Simulation summary

Task: estimate the r2SCAN molecular dynamics result for one impact of a neutral 25 eV F atom on unsupported monolayer h-BN (normal incidence, aimed 0.1 Å from the highest B atom, on a line passing 0.10 Å from an B at the top and 1.38 Å from an N at the top, slab at 0 K, depths below the host's highest atom, negative above it) (remark: one trajectory, not a mean).
Answer: distance from the impinging particle to its closest neighbor after 0.6 fs of simulation time 3.06 Å, distance from the impinging particle to its closest neighbor after 4.5 fs of simulation time 2.43 Å, distance from the impinging particle to its closest neighbor after 8.4 fs of simulation time 1.78 Å, distance from the impinging particle to its closest neighbor after 12.3 fs of simulation time 1.12 Å, distance from the impinging particle to its closest neighbor after 14.7 fs of simulation time 0.92 Å and distance from the impinging particle to its closest neighbor after 28.1 fs of simulation time 2.06 Å

Q: What does HSE06 on r2SCAN geometries give for an O atom (bonded to 1 In and 2 Ga; 2.53 Å from the defect) at interstitial H (charge -1; as H on metal; nearest metals Ga at 1.6 Å, In at 2.5 Å, In at 2.8 Å, In at 3.0 Å and Ga at 3.2 Å) in amorphous In-Ga oxide (In:Ga = 2:1) (remark: such values missed their lab check; a learned potential made the glass; usually not the lowest form at this charge; the sign means little, as η is near 1)?
A: The C_Q(¹⁷O) is -5.55 MHz.

Task: estimate the r2SCAN+rVV10 result for an isolated Pt adatom on Ir(111) under 1.5% biaxial tensile strain.
Answer: closest Ir separation at the diffusion saddle point (lowest-barrier hop) 2.48 Å, height above the topmost atom of the clean surface at the saddle point of the lowest-barrier hop 2.01 Å, q_Bader(TS), lowest-barrier hop -0.16 e and unsigned Hirshfeld spin moment of the adatom in the transition state for the easiest hop 0.00 μB

Task: estimate the ωB97M-V//ωB97X-D3(BJ) result for elimination of neutral CO from gaseous Cr(CO)5(OH2)⁻ (a loosely bound anionic complex) to form Cr(CO)4(OH2)⁻ (remark: not checked against measurements).
Answer: dissociation energy at 0 K 1.74 eV

Task: estimate the r2SCAN+rVV10 with HSE06 band edges result for a chromium interstitial defect (Cr_i) in 2H-MoTe2 (remark: a lower state may be missing; less sure for a partly filled d or f shell).
Answer: (2+/+) defect level above the top of the valence band 0.38 eV, (2+/+) defect level below the bottom of the conduction band 0.81 eV, (+/-) defect level above the top of the valence band 0.77 eV and (+/-) defect level below the bottom of the conduction band 0.42 eV

Q: What does r2SCAN meta-GGA give for an O atom (bonded to 4 In at 2.13 to 2.31 Å) in amorphous 4:1:1 indium-gallium-zinc oxide (quenched sample no. 6, free of defects) (remark: such values missed their lab check; a learned potential made the glass)?
A: The C_Q(¹⁷O) is 2.27 MHz and the quadrupole asymmetry parameter η is 0.45.

Q: What does HSE06 hybrid DFT give for an aluminum dangling bond with three N neighbours plus an added H atom, near the interface of Si3N4 grown on the polar faces of Al0.25Ga0.75N (0.7 Å from interface 1 on the Al0.25Ga0.75N side, metal-face Al0.25Ga0.75N(0001) in contact with Si3N4) (remark: one site in one model; a lower structure may be missing; a form with H as a separate proton is probably lower; not checked against measurements)?
A: The energy gained by binding H, relative to interstitial H 5.8 Å into Al0.25Ga0.75N, for EF at the Al0.25Ga0.75N valence-band edge is -3.62 eV.

Task: estimate the r2SCAN meta-GGA result for an O atom (bonded to 2 In and 2 Zn; to 1 In and 2 Zn without the defect; 2.98 Å from the defect) at an O vacancy (charge +2; the missing O was bonded to 1 In and 3 Zn; nearest metals Zn at 1.9 Å, Zn at 2.4 Å, Zn at 2.4 Å, In at 2.6 Å and Zn at 3.1 Å) in amorphous 2:1:2 indium-gallium-zinc oxide (remark: such values missed their lab check; a learned potential made the glass).
Answer: C_Q(¹⁷O) -2.62 MHz and quadrupole asymmetry parameter η 0.64

Q: What does LAK with a full core hole on r2SCAN geometries give for an O atom (neighbours Zn at 1.95 Å (which has 4 O), Zn at 2.07 Å (4 O), In at 2.18 Å (5 O), In at 2.22 Å (5 O)) in amorphous 3:1:2 indium-gallium-zinc oxide (sample 6, generated by quenching, no defect introduced, smeared by 1 eV, energy axis anchored to the peak position measured for ZnO) (remark: not checked against measurements; a learned potential made the glass)?
A: The O K-edge absorption cross section at the 1st of 3 peaks is 0.92 Mb, the O K-edge absorption cross section at the 2nd of 3 peaks is 0.72 Mb and the O K-edge XAS peak height (absolute cross section, 3rd of 3 peaks) is 0.41 Mb.

Task: estimate the PBEsol on HSE06 geometries result for silicon incorporated on the hafnium sublattice paired with tantalum incorporated on the hafnium sublattice (Si_Hf–Ta_Hf) in m-HfO2 (charge 0, spin 1/2, about C1 symmetry, nucleus: Ta with 7 O at 1.97 to 2.24 Å, part of the defect, 4.0 Å from the atom with the most spin) (remark: transition-metal guests' couplings missed their lab check; the PAW potential made test molecules' isotropic parts too large; the isotropic part lacks core polarization).
Answer: ¹⁸¹Ta isotropic hyperfine constant a -14.6 MHz

Task: estimate the HSE06 on r2SCAN geometries result for an O atom (bonded to 3 In and 1 Ga; 3.99 Å from the defect) at interstitial H (charge +1; as a hydroxyl; nearest metals Ga at 2.3 Å, Zn at 2.5 Å, Ga at 2.7 Å, In at 2.7 Å and Ga at 3.0 Å) in amorphous 3:2:1 indium-gallium-zinc oxide (remark: such values missed their lab check; a learned potential made the glass).
Answer: C_Q(¹⁷O) 3.02 MHz

Task: estimate the r2SCAN meta-GGA result for an O atom (bonded to 2 In and 2 Ga; 2.53 Å from the defect) at an O vacancy (charge +2; the missing O was bonded to 2 In and 1 Ga; nearest metals In at 2.0 Å, Ga at 2.1 Å, Ga at 2.5 Å, In at 2.7 Å and Ga at 3.3 Å) in a-InGaZnO4 obtained at a quenching rate of 3 K ps⁻¹ (remark: not checked against measurements; a learned potential made the glass; without the cell's charged background, about 0.2 eV higher per unit of positive charge; with the core hole its sign may differ).
Answer: O 1s binding energy shift in the initial-state approximation, relative to the O mean in the pristine film 0.53 eV and initial-state contribution to the O 1s binding energy shift, referenced to the same atom with no defect present -0.20 eV

Q: What does ωB97M-V//ωB97X-D3(BJ) give for the gas-phase dissociative ionization e⁻ + Ti(NEt2)4 → Ti(NEt2)3 + NEt2⁺ (rearranged) + 2 e⁻ (remark: not checked against measurements)?
A: The thermochemical onset at 0 K is 8.28 eV.

Q: What does RPBE//rev-vdW-DF2 give for atomic Cl adsorbed on Si-terminated NbSi2(10-12) precovered with 13.7 Si per nm² (1.53 nm² cell) (remark: the same calculation in rev-vdW-DF2 missed its lab check on clean surfaces; the surface itself rearranges; the layer has a lower arrangement that the search missed)?
A: The E_ads (negative if bound) is -3.37 eV and the adsorption energy penalty vs. the clean surface (positive = weaker binding) is -0.14 eV.

Q: What does r2SCAN+rVV10//rev-vdW-DF2 give for the elementary step CH3CH(CH3)OH* → CH3CH(CH3)O* + H* on N(CH3)2-covered Mo(110) with 4.5 preadsorbed N(CH3)2 per nm² (A = 1.12 nm²) (remark: the same calculation in rev-vdW-DF2 missed its lab check on clean surfaces' barriers; the layer rearranges into a higher form than its reference, and a lower one may exist)?
A: The transition-state energy relative to the adsorbed reactant is 0.32 eV.

Task: estimate the r2SCAN meta-GGA result for an O atom (bonded to 2 In and 1 Ga; to 2 In and 2 Ga without the defect; 1.82 Å from the defect) at an O vacancy with one H 3.0 Å away (charge +1; as H on metal; the missing O was bonded to 2 In and 2 Ga; the metals nearest to the vacant site are In at 2.2 Å, Ga at 2.4 Å, Ga at 2.4 Å, In at 2.8 Å and Ga at 3.4 Å) in amorphous In-Ga oxide (In:Ga = 1:1) (remark: not checked against measurements; a learned potential made the glass; without the cell's charged background, about 0.2 eV higher per unit of positive charge; with the core hole its sign may differ).
Answer: O 1s binding energy shift in the initial-state approximation, relative to the O mean in the pristine film 0.52 eV and initial-state contribution to the O 1s binding energy shift, referenced to the same atom with no defect present -0.04 eV

Task: estimate the binary-encounter-Bethe (BEB) theory on Hartree-Fock orbitals with an ωB97M-V threshold result for gaseous Al(O)Me (name: methyloxoaluminium) (remark: this method missed its lab check).
Answer: maximum total EI cross section 7.87 Å²

Q: What does transition-state theory on HSE06-D3(BJ)//r2SCAN+rVV10 with a CCSD(T) cluster correction give for the etch step (*CH2)(*O)2SiF + H(g) → (*CH2)(*O)SiHF + *O• (H• breaking the Si-O back bond, from the Si side; CH2 in place of one of the site's O neighbours) on (101) surface of α-cristobalite SiO2 with a single-silanol density of 4.9 nm⁻² (in-plane cell area of 1.63 nm²) (remark: this method missed its lab check on barriers; a lower path may exist; semilocal DFT tends to lower or remove radicals' barriers; the saddle may be that of another motion)?
A: The log10(r/s⁻¹) for barrier crossing per vacant site from the gas at 1 Torr and 25 °C is -34.8, the log10(r/s⁻¹) for barrier crossing per vacant site from the gas at 1 Torr and 250 °C is -17.7 and the log10(r/s⁻¹) for barrier crossing per vacant site from the gas at 1 Torr and 600 °C is -8.7.

Task: estimate the PBEsol ΔSCF on r2SCAN+rVV10 geometries result for an F atom (bonded to Xe, and to Zr of the surface) of intact adsorbed XeF2 on clean monoclinic ZrO2(-111) slab (adsorbed at a surface density of 0.75 × 10¹⁴ per cm²) (remark: its lab check passed, but had no case like this; at best metastable, as a reacted form is lower; less sure, as electrons probably drifted into a level that the hole pulls down).
Answer: F 1s core ionization energy (relative to the vacuum level of the surface with no adsorbate, calibrated using one experimental peak) 690.42 eV

Q: What does r2SCAN-D4/SMD//B3LYP-D4 give for the aqueous etching reaction in which HF acts with HCl to split the Si–N bond of Si(OH)2F-NHSiH3 (a model cluster for Si3N4) (3 additional explicit water molecules, 1 M preassociated etchant, associative pathway) (remark: this method missed its lab check; ωB97M-V's Si-N barriers are far below those from measured etch rates)?
A: The Gibbs free energy of activation ΔG‡ at 25 °C for the greatest climb from the reactants or any previously reached minimum is 29.4 kJ/mol and the per-bond log10 TST rate (rate in s⁻¹) for 1 M preassociated etchant at T = 25 °C is 7.6.

Task: estimate the rev-vdW-DF2 with HSE06 band edges result for potassium incorporated on the lanthanum sublattice (K_La) in hexagonal La2O3 (atoms exchanged with reservoirs of the pure elements) (remark: not checked against measurements).
Answer: formation energy for EF in the middle of the band gap 4.80 eV and preferred defect charge q with the electron chemical potential at mid-gap -2 e

Task: estimate the r2SCAN on HSE06 geometries result for cadmium incorporated on the gallium sublattice paired with zinc incorporated on the gallium sublattice (Cd_Ga–Zn_Ga) in GaN (0 charge state, S = 1, near-C1 symmetry).
Answer: total net spin on cadmium atoms 0.06 electrons, total net spin on gallium atoms -0.05 electrons, total net spin on nitrogen atoms 1.95 electrons and total net spin on zinc atoms 0.04 electrons

Task: estimate the r2SCAN meta-GGA result for an O atom (bonded to 3 In; 3.58 Å from the defect) at an O vacancy holding two H (charge +2; as one H on metal and a hydroxyl; the missing O was bonded to 3 In and 1 Zn; nearest metals In at 2.1 Å, In at 2.2 Å, Zn at 2.7 Å, In at 2.7 Å and Zn at 2.9 Å) in amorphous 3:1:1 indium-gallium-zinc oxide (remark: such values missed their lab check; a learned potential made the glass).
Answer: C_Q(¹⁷O) 2.49 MHz and quadrupole asymmetry parameter η 0.78

Task: estimate the transition-state theory on r2SCAN+rVV10 result for a single Mn adatom on Cu(111) under 3% of biaxial tension (remark: not checked against measurements; only a scale, as the barrier is under 3 kT).
Answer: hopping rate per path in the easiest direction at 25 °C 5e+11 s⁻¹, hopping rate per path in the easiest direction at 100 °C 6.3e+11 s⁻¹, hopping rate per path in the easiest direction at 250 °C 8.3e+11 s⁻¹ and hopping rate per path in the easiest direction at 400 °C 9.6e+11 s⁻¹